Ta₂Ni₃ (space group #129), (110) slab, non-spin-polarized by r2SCAN => work function 4.75 eV